First-principles data

O interstitial in amorphous InGaZnO₄ (cooling rate 3 K/ps), at a site where it rests at charge 0 as a peroxide ion, with O bonded to Ga at 2.06 Å, In at 2.37 Å, In at 2.44 Å, and O bonded to Ga at 1.86 Å, In at 2.44 Å by HSE06 (remark: a learned potential made the glass; not checked against measurements, and a related check on crystals missed; the RPA puts such levels lower in energy; one site in one model; includes a lasting rearrangement of the glass) -> transition level (0/2-) below Ec 0.89 eV